Q: What does r²SCAN on HSE06 geometries give for As on Si's site next to Ti on Si's site in 4H-SiC (space group P63mc) (4H polytype, charge 0, spin 1/2, on the hexagonal site of Si and the quasi-cubic site of Si, about Cs symmetry, nucleus: Ti with 4 C at 2.01 to 2.13 Å, part of the defect and with the most spin) (remark: not checked against measurements)?
A: The ⁴⁷Ti QCC is -26.2 MHz.

Q: What does PBEsol on HSE06 geometries give for a N–Ti defect pair (N_{i}–Ti_{Hf}) in baddeleyite-type HfO2 (charge 0, spin 1/2, about C1 symmetry, nucleus: Ti with 7 O at 1.94 to 2.54 Å and 1 N at 2.04 Å, part of the defect, 2.04 Å from the atom with the most spin) (remark: not checked against measurements; this charge is never the stable one)?
A: The ⁴⁷Ti QCC is 39.3 MHz.

Q: What does PBEsol on HSE06 geometries give for Ti-site Ag (Ag_{Ti}) in antiferrodistortive SrTiO3 (charge -2, spin 1/2, about Ci symmetry, nucleus: Ti with 6 O at 1.80 to 2.02 Å, 3.89 Å from the atom with the most spin, mean of 2 alike) (remark: not checked against measurements; some of the distortion may be the host's own)?
A: The ⁴⁷Ti QCC is -30.2 MHz.

Q: What does r²SCAN on HSE06 geometries give for a Ti–N defect pair (Ti_{Hf}–N_{O}) in HfSiO4 (space group I41/amd) (charge 0, spin 1/2, about Cs symmetry, nucleus: Ti with 7 O at 2.01 to 2.27 Å and 1 N at 2.06 Å, part of the defect, 2.06 Å from the atom with the most spin) (remark: not checked against measurements)?
A: The ⁴⁷Ti QCC is 37.3 MHz.

Q: What does DD-PBE0 on HSE06 geometries give for a Ti–B defect pair (Ti_{Mg}–B_{Mg}) in B1 MgO (charge +2, spin 1/2, about C1 symmetry, nucleus: Ti with 6 O at 1.97 to 2.15 Å, part of the defect and with the most spin) (remark: not checked against measurements)?
A: The ⁴⁷Ti QCC is 41.0 MHz.

Task: estimate the r²SCAN on HSE06 geometries result for Al on Ti's site next to interstitial H in anatase TiO2 (space group I41/amd) (charge +1, spin 1/2, about Cs symmetry, nucleus: Ti with 6 O at 1.87 to 2.35 Å, 2.35 Å from the atom with the most spin) (remark: a lower, rearranged state exists).
Answer: ⁴⁷Ti QCC 33.5 MHz and net unpaired spin inside the atomic Voronoi polyhedron -0.009 electrons